DFT results

[r²SCAN] near-interface Si vacancy in SiO₂/Si₀.₇₅Ge₀.₂₅(110) with the Si₀.₇₅Ge₀.₂₅ strained to match Si, 8.7 Å into the Si0.75Ge0.25 from interface 1, at a site bonded to 4 Si (remark: one site in one model; one charge is only metastable; the defect moves or rebonds away from this site; a nearby site is lower; a lower state of another sort isn't counted; its rebonding leaves an atom further out short of a bond; not converged with the cell's size; the same calculation in HSE06 missed its lab check): (-2/-3) charge transition level above the VBM of Si₀.₇₅Ge₀.₂₅ = 1.21 eV